Computed values

r²SCAN predicts that W2IrCo2Si4 (space group P3m1, no. 156) has a density of 10.02 g/cm³, a mean distance to the nearest neighbour of 2.366 Å, a lattice constant a of 3.959 Å, a lattice constant c of 9.648 Å and a mean distance from the Ir site to its 8 nearest neighbours of 2.483 Å.
r²SCAN gives YWAs3 (space group P2_1/m, no. 11) (-0.5% biaxial strain in the (001) plane) a lattice constant a of 7.327 Å, a lattice constant b of 4.256 Å, a lattice constant c of 10.08 Å, a density of 5.516 g/cm³, a mean distance to the nearest neighbour of 2.494 Å and a shortest distance from W to its first shell of neighbours of 2.359 Å.
SG4 gives V9MoW (space group Cm, no. 8) a volume of 13.5 Å³ per atom.
GGA-PBEsol gives Zr2MoGe2 (space group P4/mbm, no. 127) (remark: doubtful: the k-mesh, or the interpolation on it, may be too coarse) a density of states within about 0.2 eV of the Fermi level of 0.280 states/eV per atom.
GGA-PBEsol gives MnCoAl (space group I4mm, no. 107) a net moment of 0.98 μB per atom.
rev-vdW-DF2 predicts that ZrMo2O8 (space group P-3m1) (-1% uniaxial strain along [11-20]) has a mean transverse strain of 0.312 %.
DFT-LDA gives BaLi2Si (space group P6_3/mmc, no. 194) a computed band gap of 0.00 eV.
GGA-PBEsol predicts that Cs2LiMnCl6 (space group Fm-3m, no. 225) has a density of states within about 0.2 eV of the Fermi level of 0.327 states/eV per atom, a spin polarisation near the Fermi level of 100 % and a largest spin moment on one atom of 3.664 μB.
HSE gives Ag3AuSb4Te4 (space group P1, no. 1) (P1 order) a density of states within about 0.4 eV of the Fermi level of 0.231 states/eV per atom.
optB86b-vdW predicts that LiNbFeSn (space group F-43m, no. 216) (+0.5% biaxial strain in the (001) plane) has an energy relative to the unstrained cell of 0.576 meV/atom and a mean in-plane stress, positive in tension of 1.287 GPa.
GGA-PBEsol gives Co2AuCuSn4 (space group P-3m1, no. 164) a lowest optical phonon at the zone centre (negative if imaginary) of 69.77 cm⁻¹.
HSE predicts that YIr2Zn3 (space group P6/mmm) has a volume of 16.9 Å³ per atom.
DFT-LDA gives TiZnGa (space group P63/mmc) a density of states within about 0.2 eV of the Fermi level of 0.461 states/eV per atom.
r²SCAN predicts that PdNiSn4 (space group P4/mmm, no. 123) (+1.5% uniaxial strain along [001]) has a lattice constant a of 4.454 Å, a lattice constant c of 6.522 Å, a density of 8.214 g/cm³, a mean distance to the nearest neighbour of 2.736 Å, a shortest distance from Sn to its first shell of neighbours of 2.723 Å and a longest distance from Sn to its first shell of neighbours of 3.387 Å.
PET-OMAD-S (machine-learned potential) gives Cs6BiSbSe6 (space group R3m, no. 160) a shear modulus (Hill average) of 6.08 GPa, a Young's modulus (Hill average) of 15.57 GPa, an elastic constant C11 of 16.95 GPa, an elastic constant C12 of 4.04 GPa, an elastic constant C13 of 11.40 GPa and an elastic constant C33 of 31.27 GPa.
MACE-MPA-0 (machine-learned potential) predicts that RbFeO6I (space group P312) has a shear modulus (Hill average) of 16.29 GPa, a Young's modulus (Hill average) of 42.59 GPa, an elastic constant C11 of 100.4 GPa, an elastic constant C12 of 44.45 GPa, an elastic constant C13 of 14.33 GPa and an elastic constant C33 of 37.73 GPa.